At the HSE06 ΔSCF level, a Zr atom (bonded to 7 O at 2.10 to 2.35 Å; 3.8 Å from the defect's centre; 1.3 Å into the orthorhombic Hf0.5Zr0.5O2 from the interface) at an O vacancy with added N (charge +5; 1.4 Å into the amorphous SiO2 from the interface) in a stack of Hf₀.₅Zr₀.₅O₂ (orthorhombic, (100) orientation) on SiO₂ (amorphous) (remark: atoms' shifts narrowly missed their lab check; one small model of the interface; the alloy is an ordered stand-in; includes a wider rearrangement of the stack; atoms move off their sites) shows a change in the same atom's Zr 3d binding energy on introducing the defect of 1.83 eV.
According to PBEsol ΔSCF on r²SCAN geometries, the complex formed by an interstitial hydrogen atom and a zirconium-site vacancy (Hᵢ–V_Zr) in zircon (ZrSiO₄) (charge -3, atom: Zr with 8 O at 1.98 to 2.44 Å, 3.5 Å from the defect) (remark: such values missed their lab check, which had only other elements) has a Zr 3d core-level shift relative to the perfect crystal of -1.14 eV.
According to HSE06 ΔSCF on r²SCAN geometries, the complex formed by an interstitial hydrogen atom and a lanthanum substitutional on hafnium (Hᵢ–La_Hf) in ordered Hf₀.₅Zr₀.₅O₂ (Pc, monoclinic) (polar orthorhombic phase, Hf and Zr in alternate (001) planes, charge 0, atom: Zr with 7 O at 2.03 to 2.32 Å, 3.8 Å from the defect) (remark: such values missed their lab check, which had only other elements) has a Zr 3d core-level shift relative to the perfect crystal of -0.17 eV.